- CoGe₄NiPd₂ (Pm, monoclinic), at 6 GPa: LDA longest distance from Co to its first shell of neighbours 2.878 Å, change in volume -3.291 %
- Co₅Fe₈Ni₃ (P2/m, monoclinic), -0.8% biaxial strain in the (001) plane: GGA-PBE longest distance from Co to its first shell of neighbours 3.044 Å, strain normal to the (001) plane 0.949 %
- Co₇Rh (C2/m, monoclinic), -2% uniaxial strain along [001]: GGA-PBEsol longest distance from Co to its first shell of neighbours 2.616 Å, mean transverse strain 0.616 %
- CoAg2Cu (Pmm2), -1.5% biaxial strain in the (001) plane: GGA-PBEsol longest distance from Co to its first shell of neighbours 2.839 Å, strain normal to the (001) plane 1.914 %
- CoPbH3 (Cmcm), at 4 GPa: rVV10 longest distance from Co to its first shell of neighbours 1.637 Å, change in volume -8.385 %
- Ag₃Co (Pmm2, orthorhombic), -1.5% uniaxial strain along [100]: GGA-PBEsol longest distance from Co to its first shell of neighbours 2.811 Å, mean transverse strain 0.493 %
- CoAl (cobalt monoaluminide) (C2/m, monoclinic), +2% biaxial strain in the (010) plane: GGA-PBE longest distance from Co to its first shell of neighbours 3.089 Å, strain normal to the (010) plane -1.482 %
- Co₂FeMnNi₄ (Pmm2, orthorhombic), +1% uniaxial strain along [100]: GGA-PBE longest distance from Co to its first shell of neighbours 2.539 Å, mean transverse strain -0.336 %
- Ru3Co2Cu (Pm), -2% uniaxial strain along [010]: GGA-PBE longest distance from Co to its first shell of neighbours 2.740 Å, mean transverse strain 0.601 %
- Al₆CoNi₅ (P2/m, monoclinic), -2.4% biaxial strain in the (001) plane: GGA-PBE longest distance from Co to its first shell of neighbours 2.491 Å, strain normal to the (001) plane 2.979 %
- CoMnNi₆ (C2/m, monoclinic), +0.5% biaxial strain in the (001) plane: GGA-PBE longest distance from Co to its first shell of neighbours 2.518 Å, strain normal to the (001) plane -0.467 %
- Co₃TaTi₂ (Cm, monoclinic), -1.6% uniaxial strain along [001]: r²SCAN longest distance from Co to its first shell of neighbours 2.930 Å, mean transverse strain 0.688 %